First-principles data

| formula | case | method | remark | result |
|---|---|---|---|---|
| hydroxylated (1-102) surface of α-Al2O3 with OH coverages of 4.1 nm⁻² (terminal) and 4.1 nm⁻² (bridging) | C atom (bonded to 2 H, O and C) of intact adsorbed EtOH, coverage = 0.82/nm2 | r²SCAN ΔSCF on r²SCAN+rVV10 geometries | not checked against measurements | C 1s CLS relative to the free EtOH molecule, C bound to 2 H, O and C -0.54 eV; initial-state part of the C 1s shift (relative to C bonded to 2 H, O and C in gaseous EtOH) 0.63 eV; final-state (screening) part of the C 1s shift (relative to C bonded to 2 H, O and C in gaseous EtOH) -1.17 eV |
| bare β-Si3N4(0001) | C atom (bonded to 3 C and Ru) of intact adsorbed Ru(EtCp)2, coverage 0.67 per nm² | r²SCAN ΔSCF on r²SCAN+rVV10 geometries | not checked against measurements; the surface is metastable, as it has a lower form; partly dissociated, with a bond stretched by over 18%; less sure, as electrons probably drifted into a level that the hole pulls down | core-level C 1s binding-energy shift (relative to C bonded to 3 C and Ru in gaseous Ru(EtCp)2) 0.99 eV; final-state (screening) part of the C 1s shift (relative to C bonded to 3 C and Ru in gaseous Ru(EtCp)2) -1.25 eV |
| low-cristobalite SiO2 (101) facet terminated by single silanols at 4.9/nm² | C atom (in C9H17HfN2O3; bonded to H and 2 C; C-C 1.34 to 1.48 Å) of the adsorbed product of the step O-Hf(C5H5)(NMe2)2* + O3 → O-Hf(NMe2)2(C5H5O3)* (earlier: HfCp(NMe2)3 binds at O-H and loses NMe2 as HNMe2), coverage = 0.61/nm2 | r²SCAN ΔSCF on r²SCAN+rVV10 geometries | not checked against measurements; the product may have lower forms | C 1s BE shift from gas-phase CpHf(NMe2)3 (reference atom: C bonded to H, 2 C and Hf) 0.10 eV |
| 4H-SiC/SiO2 heterostructure formed on the polar faces (model no. 4) | C atom (bonded to 1 C at 1.65 Å and 3 Si at 1.88 to 1.95 Å; 1.2 Å from the defect's centre; 1.3 Å into the 4H-SiC from the interface at the Si face (0001) of 4H-SiC) at a regular C-C bond with added 2 H (charge +2; 0.1 Å into the 4H-SiC from the interface at the Si face (0001) of 4H-SiC) in a stack | HSE06 ΔSCF | atoms' shifts narrowly missed their lab check; one small model of the interface; a bond of the stack has broken; the named bond stays whole, and another breaks | C 1s XPS chemical shift from the mean binding energy in the defect-free 4H-SiC interior 1.86 eV |
| HfO2 (amorphous, 6.7 surface F per nm²) | C atom (bonded to H, 2 C and Hf; one of 5 alike) of intact adsorbed HfCp(NMe2)3, coverage = 0.84/nm2 | HSE06 ΔSCF on r²SCAN+rVV10 geometries | not checked against measurements; one small patch, and a learned potential made the glass; the surface is metastable, as it has a lower form | C 1s BE shift from gas-phase CpHf(NMe2)3 (reference atom: C bonded to H, 2 C and Hf) 0.83 eV |